Relaxed structures from a DFT study of the reaction O-AlMeCl* + N2H4 → O-AlCl(NHNH2)* + CH4 (co-reactant's ligand exchange; following O-H* + AlMe2Cl → O-AlMeCl* + CH4; the grafted Al is bonded to one O and one OH of the surface) on α-cristobalite SiO2(101) with 4.9 single silanols per nm²

They can include metastable forms, forms that only their symmetry keeps from distorting, and reference structures, such as a clean host or a free molecule. Many lattices were held, and may come from another functional. Learned potentials proposed many of the starting structures, and made any amorphous part.

A slab (1 Al, 1 C, 1 Cl, 22 H, 2 N, 64 O and 32 Si atoms), relaxed in r2SCAN+rVV10 with the first 40 atoms held:
123
Lattice="12.8567 0 0 -2.0524 12.6918 0 0 0 25" pbc="T T F"
H 7.08 2.814 6
H 3.353 5.987 6
H -0.375 9.16 6
H 8.755 12.333 6
H 1.73 0.184 6.474
H 10.859 3.357 6.474
H 7.132 6.53 6.474
H 3.405 9.703 6.474
O 5.86 1.102 7.332
O 2.133 4.275 7.332
O 11.262 7.448 7.332
O 7.535 10.621 7.332
Si 6.589 2.542 7.355
Si 2.862 5.715 7.355
Si -0.866 8.888 7.355
Si 8.264 12.061 7.355
Si 2.254 0.295 7.843
O 9.267 0.518 7.774
Si 11.383 3.467 7.843
O 5.539 3.691 7.774
Si 7.656 6.64 7.843
O 1.812 6.864 7.774
Si 3.929 9.813 7.843
O 10.941 10.037 7.774
O 0 2.816 7.898
O 9.129 5.989 7.898
O 5.402 9.162 7.898
O 1.675 12.335 7.898
Si 5.232 0.017 8.345
O 2.383 1.84 8.29
Si 1.505 3.19 8.345
O 11.512 5.013 8.29
Si 10.634 6.363 8.345
O 7.785 8.186 8.29
Si 6.907 9.536 8.345
O 4.058 11.358 8.29
O 7.806 2.577 8.414
O 4.078 5.75 8.414
O 0.351 8.923 8.414
O 9.481 12.096 8.414
Si 9.105 1.72 8.848
Si 5.382 4.896 8.848
O 10.41 2.673 8.867
O 6.683 5.851 8.865
Si 1.65 8.065 8.856
O 2.954 9.02 8.866
Si 10.774 11.237 8.85
O -0.775 12.189 8.869
O 5.235 0.626 9.847
O 1.536 3.797 9.84
O 10.676 7.012 9.819
O 6.945 10.187 9.818
O 8.893 1.145 10.341
O 10.516 10.659 10.335
O 5.216 4.33 10.352
O 1.463 7.487 10.355
O 9.277 5.286 11.207
O 5.484 8.499 11.194
Si 4.6 0.38 11.315
O 0.112 2.121 11.292
Si 0.892 3.54 11.294
Si 10.018 6.725 11.257
Si 6.278 9.909 11.253
O 1.747 11.669 11.307
O -0.136 4.742 11.624
O 8.961 7.894 11.605
O 5.254 11.104 11.611
O 3.612 1.608 11.686
Si 9.418 1.323 11.861
Si 5.722 4.554 11.874
Si 1.945 7.688 11.891
Si 11.052 10.796 11.855
O 10.881 0.667 12.03
O -0.338 10.146 11.958
O 7.189 3.93 12.118
O 3.426 7.08 12.114
O 9.559 2.88 12.273
O 5.831 6.118 12.263
Si 4.967 7.479 12.35
O 2.045 9.243 12.3
O -1.669 12.348 12.299
O 5.783 0.386 12.429
Si 12.416 1.043 12.369
O 2.054 3.57 12.421
Si 8.744 4.271 12.361
O 11.179 6.757 12.383
O 7.436 9.907 12.382
Si 1.16 10.6 12.389
Si -0.365 5.886 12.749
Si 8.742 9.025 12.746
O 8.375 0.552 12.827
Si 3.418 2.779 12.792
O 4.675 3.785 12.828
O 0.914 6.869 12.837
O 10.028 10.003 12.83
Si 5.069 12.23 12.757
O -0.243 1.734 13.832
O 8.976 4.978 13.814
O 5.175 8.209 13.799
O 1.213 11.234 13.84
H 9.886 4.944 14.146
H 6.077 8.171 14.15
O -0.737 5.181 14.174
O 8.379 8.307 14.163
H 4.907 10.547 14.217
O 4.881 11.515 14.214
O 3.329 2.186 14.303
H 8.712 7.41 14.296
H -0.315 4.335 14.367
H 0.003 1.147 14.562
H 2.514 1.745 14.588
H 4.564 0.939 15.17
H 3.567 12.406 15.411
Al 1.198 11.519 15.526
N 4.727 0.1 15.742
Cl 1.571 0.147 16.046
H 0.77 9.237 16.569
H 2.472 9.63 16.688
C 1.466 10.058 16.774
N 4.939 0.582 17.112
H 4.05 1.006 17.379
H 2.957 12.433 17.683
H 1.313 10.34 17.821

A slab (1 Al, 1 C, 1 Cl, 22 H, 2 N, 64 O and 32 Si atoms), relaxed in r2SCAN+rVV10 with the first 40 atoms held:
123
Lattice="12.8567 0 0 -2.0524 12.6918 0 0 0 25" pbc="T T F"
H 7.08 2.814 6
H 3.353 5.987 6
H -0.375 9.16 6
H 8.755 12.333 6
H 1.73 0.184 6.474
H 10.859 3.357 6.474
H 7.132 6.53 6.474
H 3.405 9.703 6.474
O 5.86 1.102 7.332
O 2.133 4.275 7.332
O 11.262 7.448 7.332
O 7.535 10.621 7.332
Si 6.589 2.542 7.355
Si 2.862 5.715 7.355
Si -0.866 8.888 7.355
Si 8.264 12.061 7.355
Si 2.254 0.295 7.843
O 9.267 0.518 7.774
Si 11.383 3.467 7.843
O 5.539 3.691 7.774
Si 7.656 6.64 7.843
O 1.812 6.864 7.774
Si 3.929 9.813 7.843
O 10.941 10.037 7.774
O 0 2.816 7.898
O 9.129 5.989 7.898
O 5.402 9.162 7.898
O 1.675 12.335 7.898
Si 5.232 0.017 8.345
O 2.383 1.84 8.29
Si 1.505 3.19 8.345
O 11.512 5.013 8.29
Si 10.634 6.363 8.345
O 7.785 8.186 8.29
Si 6.907 9.536 8.345
O 4.058 11.358 8.29
O 7.806 2.577 8.414
O 4.078 5.75 8.414
O 0.351 8.923 8.414
O 9.481 12.096 8.414
Si 9.107 1.721 8.847
Si 10.774 11.237 8.847
O 10.411 2.675 8.866
Si 5.38 4.891 8.85
O 6.681 5.85 8.866
Si 1.651 8.066 8.854
O 2.954 9.021 8.867
O -0.775 12.189 8.87
O 5.248 0.646 9.834
O 1.534 3.81 9.835
O 10.687 7.021 9.815
O 6.913 10.171 9.83
O 8.918 1.148 10.342
O 5.209 4.292 10.342
O 10.512 10.657 10.331
O 1.468 7.492 10.357
O 9.275 5.308 11.192
Si 4.628 0.407 11.305
O 0.166 2.136 11.335
Si 0.921 3.569 11.302
Si 10.023 6.741 11.25
O 5.496 8.538 11.312
Si 6.291 9.95 11.303
O 1.788 11.683 11.295
O -0.116 4.76 11.641
O 8.976 7.915 11.6
O 3.608 1.616 11.655
O 5.306 11.165 11.677
Si 11.073 10.795 11.84
Si 9.439 1.349 11.86
Si 5.734 4.517 11.859
Si 1.966 7.691 11.887
O -0.307 10.157 11.91
O 10.904 0.686 12.051
O 7.21 3.905 12.086
O 3.433 7.06 12.116
O 9.609 2.912 12.242
O 5.839 6.087 12.202
Si 8.755 4.28 12.338
O 2.07 9.248 12.301
Si 1.185 10.606 12.347
O -1.647 12.348 12.282
O 5.804 0.446 12.41
Si 12.442 1.042 12.369
O 2.096 3.618 12.411
O 11.183 6.766 12.38
Si 4.978 7.442 12.39
O 7.491 9.946 12.389
O 8.402 0.62 12.845
Si 3.429 2.768 12.782
O 4.712 3.741 12.843
Si -0.355 5.913 12.755
O 0.921 6.901 12.847
Si 8.774 9.038 12.752
O 10.078 9.998 12.838
Si 5.082 12.295 12.825
O 8.964 4.987 13.796
O 1.195 11.237 13.814
O -0.186 1.708 13.855
O 5.133 8.001 13.905
H 9.871 4.964 14.137
O -0.718 5.228 14.191
H 6.022 8.248 14.194
O 8.432 8.313 14.168
O 3.228 2.123 14.266
H 8.689 7.386 14.257
O 4.883 11.619 14.265
H -0.245 4.42 14.417
H 2.313 1.889 14.46
H 12.317 1.207 14.597
H 4.203 12.065 14.879
H 3.311 10.068 15.102
H 1.785 9.08 15.443
Al 1.637 11.419 15.428
H 4.867 0.849 15.454
H 3.409 8.444 15.575
C 2.805 9.336 15.752
N 2.952 12.604 15.823
H 2.853 9.594 16.812
Cl 0.16 11.158 16.904
N 5.463 0.047 17.192
H 4.194 12.106 17.321
H 2.677 12.452 17.836

A slab (1 Al, 1 C, 1 Cl, 22 H, 2 N, 64 O and 32 Si atoms), relaxed in r2SCAN+rVV10 with the first 40 atoms held:
123
Lattice="12.8567 0 0 -2.0524 12.6918 0 0 0 25" pbc="T T F"
H 7.08 2.814 6
H 3.353 5.987 6
H -0.375 9.16 6
H 8.755 12.333 6
H 1.73 0.184 6.474
H 10.859 3.357 6.474
H 7.132 6.53 6.474
H 3.405 9.703 6.474
O 5.86 1.102 7.332
O 2.133 4.275 7.332
O 11.262 7.448 7.332
O 7.535 10.621 7.332
Si 6.589 2.542 7.355
Si 2.862 5.715 7.355
Si -0.866 8.888 7.355
Si 8.264 12.061 7.355
Si 2.254 0.295 7.843
O 9.267 0.518 7.774
Si 11.383 3.467 7.843
O 5.539 3.691 7.774
Si 7.656 6.64 7.843
O 1.812 6.864 7.774
Si 3.929 9.813 7.843
O 10.941 10.037 7.774
O 0 2.816 7.898
O 9.129 5.989 7.898
O 5.402 9.162 7.898
O 1.675 12.335 7.898
Si 5.232 0.017 8.345
O 2.383 1.84 8.29
Si 1.505 3.19 8.345
O 11.512 5.013 8.29
Si 10.634 6.363 8.345
O 7.785 8.186 8.29
Si 6.907 9.536 8.345
O 4.058 11.358 8.29
O 7.806 2.577 8.414
O 4.078 5.75 8.414
O 0.351 8.923 8.414
O 9.481 12.096 8.414
Si 9.105 1.72 8.848
Si 5.38 4.893 8.849
O 10.411 2.674 8.866
O 6.682 5.847 8.868
Si 1.649 8.068 8.863
O 2.958 9.015 8.865
Si 10.774 11.238 8.851
O -0.774 12.19 8.869
O 5.304 0.661 9.819
O 1.547 3.786 9.849
O 10.678 7.007 9.822
O 6.892 10.153 9.84
O 8.9 1.146 10.339
O 5.193 4.301 10.344
O 10.516 10.676 10.341
O 1.443 7.532 10.375
O 1.866 11.564 11.144
Si 4.658 0.303 11.244
O 9.251 5.294 11.193
O 0.094 2.103 11.267
Si 0.885 3.511 11.289
Si 10.014 6.722 11.258
Si 6.294 9.922 11.324
O 5.527 8.493 11.355
O 3.566 1.468 11.582
O 8.978 7.9 11.619
O -0.11 4.718 11.652
O 5.292 11.123 11.714
Si 9.407 1.334 11.864
Si 5.707 4.496 11.867
Si 1.929 7.703 11.918
O -0.3 10.199 11.915
Si 11.072 10.811 11.855
O 10.867 0.665 12.048
O 7.183 3.896 12.094
O 3.399 7.065 12.092
O 9.581 2.899 12.248
Si 8.733 4.269 12.343
O 5.756 6.041 12.294
Si 1.203 10.639 12.321
O -1.67 12.363 12.317
O 5.763 0.395 12.41
Si 12.398 1.045 12.369
O 2.066 3.473 12.422
O 11.175 6.717 12.385
Si 4.933 7.434 12.433
O 2.023 9.245 12.389
O 7.508 9.944 12.392
Si 3.424 2.647 12.648
O 8.355 0.612 12.835
O 4.682 3.623 12.796
Si -0.364 5.867 12.77
O 0.899 6.864 12.85
Si 8.786 9.032 12.769
O 10.091 9.989 12.839
Si 5.058 12.261 12.853
O 1.244 11.499 13.663
O -0.239 1.783 13.812
O 8.929 4.978 13.8
O 5.018 8.006 13.941
O 3.216 1.826 14.131
H 9.829 4.957 14.156
O -0.707 5.145 14.192
O 8.459 8.325 14.192
H -0.434 4.225 14.289
H 8.669 7.388 14.28
H 5.852 8.362 14.266
O 4.838 11.639 14.305
H -0.024 1.209 14.563
H 2.532 2.232 14.69
Al 3.377 0.035 14.833
H 4.121 12.092 14.861
H 2.607 8.445 15.206
H 0.97 9.092 15.487
H 1.283 7.355 15.681
C 1.703 8.352 15.81
N 2.851 12.65 15.811
Cl 1.574 0.177 16.01
H 3.178 10.706 16.223
H 5.292 0.755 16.301
N 2.877 11.526 16.743
H 1.945 8.507 16.863
H 1.94 11.332 17.092

A slab (1 Al, 1 C, 1 Cl, 22 H, 2 N, 64 O and 32 Si atoms), relaxed in r2SCAN+rVV10 with the first 40 atoms held:
123
Lattice="12.8567 0 0 -2.0524 12.6918 0 0 0 25" pbc="T T F"
H 7.08 2.814 6
H 3.353 5.987 6
H -0.375 9.16 6
H 8.755 12.333 6
H 1.73 0.184 6.474
H 10.859 3.357 6.474
H 7.132 6.53 6.474
H 3.405 9.703 6.474
O 5.86 1.102 7.332
O 2.133 4.275 7.332
O 11.262 7.448 7.332
O 7.535 10.621 7.332
Si 6.589 2.542 7.355
Si 2.862 5.715 7.355
Si -0.866 8.888 7.355
Si 8.264 12.061 7.355
Si 2.254 0.295 7.843
O 9.267 0.518 7.774
Si 11.383 3.467 7.843
O 5.539 3.691 7.774
Si 7.656 6.64 7.843
O 1.812 6.864 7.774
Si 3.929 9.813 7.843
O 10.941 10.037 7.774
O 0 2.816 7.898
O 9.129 5.989 7.898
O 5.402 9.162 7.898
O 1.675 12.335 7.898
Si 5.232 0.017 8.345
O 2.383 1.84 8.29
Si 1.505 3.19 8.345
O 11.512 5.013 8.29
Si 10.634 6.363 8.345
O 7.785 8.186 8.29
Si 6.907 9.536 8.345
O 4.058 11.358 8.29
O 7.806 2.577 8.414
O 4.078 5.75 8.414
O 0.351 8.923 8.414
O 9.481 12.096 8.414
Si 9.109 1.721 8.851
O 10.409 2.679 8.864
Si 5.379 4.891 8.851
O 6.679 5.85 8.866
Si 1.65 8.066 8.851
O 2.955 9.019 8.868
Si 10.775 11.237 8.851
O -0.773 12.187 8.868
O 5.236 0.637 9.838
O 1.543 3.837 9.82
O 10.682 7.016 9.817
O 6.91 10.172 9.83
O 5.197 4.3 10.345
O 1.457 7.483 10.349
O 10.518 10.663 10.337
O 8.947 1.153 10.354
O 0.157 2.12 11.233
O 9.222 5.337 11.196
Si 4.613 0.404 11.31
Si 0.897 3.561 11.266
Si 10.008 6.751 11.252
O 5.478 8.537 11.296
Si 6.283 9.946 11.295
O 1.788 11.675 11.323
O -0.148 4.749 11.604
O 8.984 7.946 11.594
O 3.598 1.614 11.664
O 5.288 11.158 11.668
Si 11.073 10.821 11.85
Si 9.457 1.381 11.877
Si 5.697 4.517 11.87
Si 1.936 7.68 11.881
O -0.315 10.167 11.936
O 10.923 0.757 12.121
O 7.174 3.912 12.108
O 3.409 7.058 12.121
O 9.579 2.949 12.25
O 5.812 6.091 12.22
Si 8.716 4.308 12.348
O 2.052 9.232 12.305
O -1.635 12.377 12.265
O 5.807 0.463 12.402
Si 12.48 1.086 12.373
O 2.058 3.617 12.387
O 11.167 6.751 12.383
Si 4.953 7.446 12.371
O 7.469 9.949 12.391
Si 1.179 10.607 12.386
Si -0.378 5.877 12.743
O 8.402 0.628 12.836
Si 3.376 2.764 12.787
O 4.659 3.751 12.844
O 0.897 6.879 12.841
Si 8.77 9.061 12.753
O 10.06 10.034 12.842
Si 5.086 12.315 12.782
O -0.138 1.775 13.832
O 8.926 5.023 13.801
O 5.106 8.045 13.885
O 1.234 11.2 13.857
H 0.769 1.736 14.172
O 2.998 2.144 14.236
H 9.823 4.964 14.163
O -0.726 5.166 14.167
H 6.012 8.221 14.18
O 8.41 8.322 14.159
O 4.887 11.593 14.224
H -0.363 4.285 14.322
H 8.704 7.408 14.261
H 3.623 1.58 14.718
H 3.674 9.841 14.728
H 1.745 8.26 14.922
H 4.438 12.133 14.896
H 3.28 7.735 15.102
N 2.555 8.303 15.536
N 3.038 9.672 15.518
Al 1.581 11.03 15.531
Cl 4.756 0.112 16.16
H -0.392 9.627 16.339
H 3.612 9.778 16.353
C 0.182 10.469 16.741
H -0.532 11.277 16.932
H 0.576 10.153 17.713
